crystal; symmetry; system; theory; result
NaBC4O8; No. 125; -; r2SCAN; formation energy -1.49 eV per atom
Au2ScLi; No. 225; -; r2SCAN; formation energy -0.71 eV per atom
RbFrO; No. 216; -; r2SCANh; computed band gap 2.05 eV
Rb2Cs; No. 194; -; phonons alone in PBEsol, at 300 K; mean free path of electrons at 300 K 14.3 nm
Ba3TiS5; Pnma; -; r2SCAN+rVV10; computed Kane energy of the transition across the least direct gap 0.00 eV
NaCsTe; No. 129; -; r2SCAN+rVV10; volume 39.5 Å³ per atom
Sm2OSF2; No. 176; -; r2SCAN; "density 6.55 g/cm³; energy above competing phases 1 meV/atom"
WVP2; No. 164; -; r2SCAN; "share of sunlight that a flat surface absorbs 44 %; plasmonic quality −ε1/ε2 at 633 nm 0.00; reflectance at 633 nm 53 %"
Mg2SbN; No. 194; -; r2SCAN+rVV10; "width of the hyperbolic range of photon energy 1.43 eV; chroma C* 12; lightness L* 78; redness a* -6; yellowness b* 10; least plasma energy over polarisations 0.12 eV"
AlGeO4B; No. 62; compare: mixture; PBEsol; "volume in PBEsol 10.99 Å³ per atom; formation energy in PBEsol -2.357 eV per atom"
MgIn2Si2O8; P21/c; -; DD-r2SCANH with spin-orbit coupling; computed band gap 6.81 eV
TiP2S7; Fdd2; -; a learned potential, Reuss's bound at 300 K, on a structure that the potential relaxed and DFT didn't; Reuss bulk modulus at 300 K by a learned potential 10.2 GPa
MoOF4; No. 4; -; the Bethe-Salpeter equation (on r2SCAN's bands); "binding energy of the lowest singlet exciton by the Bethe-Salpeter equation 3.853 eV; height of the first bright exciton above the lowest singlet 1620 meV; separation of the lowest singlet from the first that isn't dark 0.000 meV; height of the lowest singlet exciton above the lowest triplet 159.2 meV"
Rh2OsW; No. 123; -; r2SCAN; magnetic moment 0.00 μB per atom
Bi3Ti3KTe; No. 42; -; r2SCAN, from the Fermi surface; mean plasma frequency 2.03 eV
Mg9Se8I2; No. 164; -; DD-RSH-CAM with spin-orbit coupling; computed band gap 3.27 eV
Mo2Hg2O7; No. 2; -; r2SCAN; volume 16.4 Å³ per atom
Na2MgSi5O12; P2/c; -; Boltzmann equation in r2SCAN; "share of the lattice thermal conductivity that is tunnelling between modes at 300 K by the Boltzmann equation in r2SCAN 13 %; mean lattice thermal conductivity in r2SCAN at 300 K 5.62 W/(m K); ratio of the best direction's lattice thermal conductivity to the worst's at 300 K by the Boltzmann equation in r2SCAN 1.71; lattice thermal conductivity in its worst direction at 300 K by the Boltzmann equation in r2SCAN 4.41 W/(m K); mean width of the phonons, as a share of their frequency, at 300 K by the Boltzmann equation in r2SCAN 1.4 %"
LuLa3O; No. 221; NSP calculation; r2SCAN; formation energy -1.23 eV per atom
ZnPt(CN)4; I4/mmm; -; r2SCAN; computed band gap 2.69 eV
Sc4Se4S; No. 2; -; r2SCAN; "least plasma energy over polarisations 2.30 eV; share of sunlight that a flat surface absorbs 64 %; transmittance of daylight through a film 200 nm thick 11 %"
WMo2Se4S2; P3m1; -; r2SCAN; electronic permittivity by r2SCAN 12.12
CaNaN; No. 129; -; r2SCAN; "electronic permittivity 5.86; lowest optical vibration at Γ 70 cm⁻¹; highest vibration at Γ, with the longitudinal shift 516 cm⁻¹; mean frequency of the polar vibrations 76 cm⁻¹"
NiSbAs; No. 31; -; phonons alone in PBEsol, at 300 K; mean free path of electrons at 300 K 10.1 nm